First-principles data

| formula | space group | theory | remark | ω_max(Γ) [1/cm] |
|---|---|---|---|---|
| SrGeN2 | I-42d, #122 | PET-OMat-S+D3(BJ) (machine-learned potential) | without LO-TO splitting | 753 |
| LaZr2NbO8 | I-4, #82 | PBEsol | without LO-TO splitting | 777 |